DFT results

With r²SCAN, we obtain for YMg6Ag4 in P-6m2 a volume of 20.9 Å³/atom. With r²SCAN, we obtain for Hf5ZrAl3 in P63/mcm a volume of 19.9 Å³/atom.